Computed values

DFT (PBEsol) run on tetragonal FeMnZn4 in P4/mmm, no. 123 (remark: without LO-TO splitting) finished: top optical phonon = 253 cm-1
DFT (PBEsol) run on orthorhombic MoTi3 in Amm2, no. 38 (remark: without LO-TO splitting) finished: top optical phonon = 216 cm-1